Calculated properties

HSE gives the Cl–vacancy complex (ClO–VO) in m-zirconia (charge 0, spin 1/2, on the O site with 3 Zr at a mean 2.09 Å and the O site with 3 Zr at a mean 2.09 Å, about C1 symmetry, nucleus: Zr with 5 O at 2.11 to 2.34 Å and 1 Cl at 2.42 Å, with the most spin) (remark: hardly checked against measurements for such a metal; the orbital term is left out, and may be large; the isotropic part lacks core polarization) a b(⁹¹Zr) (axial hf coupling, A∥ = a + 2b) of 12.4 MHz.

DD-PBE0 on HSE06 geometries gives the Ga–Y complex (GaHf–YHf) in HZO (space group Pc) (polar orthorhombic phase, Hf and Zr in alternate (001) planes, charge -1, spin 1/2, about C1 symmetry, nucleus: Zr with 7 O at 2.02 to 2.27 Å, 2.27 Å from the atom with the most spin) (remark: a lower, rearranged state exists; the isotropic part lacks core polarization) a b(⁹¹Zr) (axial hf coupling, A∥ = a + 2b) of 0.24 MHz.